Computed values

Mg5Be2Se3Te4 (space group R3m) by PET-OMat-S+D3(BJ) (machine-learned potential) => volume 26.6 Å³/atom
trigonal ordered In0.25Al0.75As0.5P0.5 (space group No. 156) by OFR2 => volume 22.8 Å³/atom
trigonal PbCd5S4Se2 (space group No. 156) by BEEF-vdW => volume 29.3 Å³/atom
trigonal Ni2PdSn2 (space group No. 156) by PBEsol => volume 16.0 Å³/atom
Mo2SSe3 (space group Pm) by r2SCAN+rVV10 => volume 20.7 Å³/atom
monoclinic LaLuCl2Br4 (space group No. 5) by r2SCAN+D3(BJ) => volume 35.1 Å³/atom
monoclinic Lu6As3Sb2Bi (space group No. 12) by r2SCAN => volume 25.7 Å³/atom
trigonal TaNbInB (space group No. 164) by r2SCAN => volume 16.4 Å³/atom